compound  method  remark  Ea relative to separately adsorbed reactants [eV]
elementary step C2H4* + O* → CH2CH* + OH* on Ru(10-15)  rev-vdW-DF2  this method missed its lab check  1.68
reaction Mo(C6H6)2* + O* → Mo(C6H6)* + cyclo[CH(O)CHCHCHCHCH]* on Mo(321)  rev-vdW-DF2  this method missed its lab check; a much lower path may exist; only an estimate, as no saddle converged  2.02